At the r2SCAN meta-GGA level, B2 MnZn shows a density of states within about 0.4 eV of the Fermi energy of 0.393 states/eV per atom and a maximum local spin moment of 3.824 Bohr magnetons. Experimentally, Mn0.50Zn0.50 (alloy, β1, CsCl type, Pm-3m) has an ordered moment of 3.4 μB (for Mn, canted, total Mn moment, neutron diffraction).

At the r2SCAN meta-GGA level, clinopyroxene MgGeO3 [C2/c] (+3.6% uniaxial strain along [001], other dimensions held) shows a directional harmonic mean hole mass ⟨1/mh*⟩⁻¹ of 2.117 m_0.

According to revPBE, CoPd [Pm-3m] has a net magnetization of 1.15 μ_B/atom. As measured, CoPd (Fm-3m) has a saturation moment per atom of 1.16 μB (extrapolated to 0 K and infinite field, magnetic induction).

According to PBE+D3(BJ), WMoS2Se2 [P-6m2] (-0.5% isotropic strain within the (0001) plane) has an a-axis lattice constant of 3.195 Å, a c lattice constant of 12.48 Å, a density ρ of 7.557 g/cm³, a ⟨dNN⟩ of 2.464 Å, a shortest center-to-vertex distance in the S coordination polyhedron of 2.416 Å and a maximum distance from S to its first-shell neighbors of 2.416 Å.

According to AM05, SnGeO4 [Cmmm] (+1.5% [100] uniaxial strain) has a lowest optical phonon frequency at Γ (imaginary shown as negative) of 74.55 cm-1.

At the revPBE level, HfZrO4 [P21] (+0.8% biaxial strain in the (100) plane) shows an electron effective mass of 1.45 m_0.

According to DFT-LDA, WMoN2 [P3m1] (+3% isotropic strain within the (10-10) plane) has a cell volume per atom of 11.7 Å³/atom.

At the PW91 level, SnHf3C2Ge2 [P3m1] (remark: doubtful: it includes the strain energy of another functional's geometry) shows a ΔHf of -0.08 eV/atom.

According to MS2, L10 PtZn [P4/mmm] (-2.4% isotropic strain within the (001) plane) has a density of states within about 0.2 eV of the Fermi energy of 0.246 states/eV per atom and a ⟨vF⟩ of 11.15 10⁵ m/s.

According to PET-MAD-S 1.6 (machine-learned potential), ScInAlN3 [P3m1] has a cell volume per atom of 10.7 Å³/atom.

At the PET-OMat-S (machine-learned potential) level, RuCoIrSi6 [Imm2] shows a lowest optical phonon frequency at Γ (imaginary shown as negative) of 98.39 cm-1.

According to r2SCAN meta-GGA, PtB [Pnma] (using the CoB cell parameters) has a density of states within about 0.2 eV of the Fermi energy of 0.200 states/eV per atom.

At the DFT (PBE) level, YSc2In2N5 [Cm] (-1% biaxial strain in the (001) plane) shows an a-axis lattice constant of 10.83 Å, a unit-cell edge length b of 3.280 Å, a c lattice constant of 8.081 Å, a density ρ of 6.283 g/cm³, a ⟨dNN⟩ of 2.284 Å and a shortest center-to-vertex distance in the N coordination polyhedron of 2.254 Å.

According to revTPSS, perovskite CdVO3 [Pnma] (remark: doubtful: it includes the strain energy of another functional's geometry) has a relative energy E_rel (reference: Cmcm structure) of -29.45 meV per atom.

At the DFT-LDA level, Cs3HBr2 [P-6m2] (remark: without LO-TO splitting) shows a highest-frequency Γ mode without LO–TO splitting of 569 cm-1.

At the PET-OMat-S (machine-learned potential) level, SrPbH4 [P-6m2] (remark: without LO-TO splitting) shows a highest-frequency Γ mode without LO–TO splitting of 1086 cm-1.

According to DFT (PBEsol), EuLi2Ag3 [Cmmm] (remark: doubtful) has a density of states within about 0.2 eV of the Fermi energy of 0.860 states/eV per atom and a spin polarization P close to the Fermi level of 53.57 %.

According to PET-OMAD-S (machine-learned potential), Ta2MoCN2 [Amm2] (+3.6% shear deformation between [001] and [100]) has a strain energy Es of 7.881 meV per atom and a tangential stress of 6.220 GPa.

According to PET-OMAD-S (machine-learned potential), Ta5NbN6 [Pmm2] (remark: without LO-TO splitting) has a highest-frequency Γ mode without LO–TO splitting of 597 cm-1.

According to DFT (PBEsol), Hf4Sn2SiGeO16 [P-4m2] has a directional harmonic mean hole mass ⟨1/mh*⟩⁻¹ of 1.470 m_0.

According to DFT (PBEsol), TiGe2O6 [C2] (-1.5% [001] uniaxial strain) has an electron effective mass of 1.30 m_0.

At the MACE-MPA-0 (machine-learned potential) level, talmessite (Ca2MgH4As2O10) shows a ΔHf of -2.02 eV/atom.

At the r2SCAN meta-GGA level, Cu5NiSn2 [Amm2] (-2% isotropic strain within the (010) plane) (remark: doubtful) shows a strain energy Es of 5.028 meV per atom.

At the DFT (PBE) level, InGaP2 [P3m1] (-2% uniaxial strain along [1-100]) shows a strain energy Es of 3.033 meV per atom and a uniaxial normal stress (compression negative) of -2.006 GPa.